Simulation summary

A Zn atom (bonded to 4 O at 1.93 to 2.11 Å) in low-density amorphous structure of InGaZnO<sub>4</sub> at 5.53 grams per cubic centimetre (quenched, defect-free, sample ID 6) was studied in HSE06 on r²SCAN geometries (remark: such values missed their lab check; a learned potential made the glass), where its quadrupole coupling C_Q of ⁶⁷Zn equals 26.3 MHz.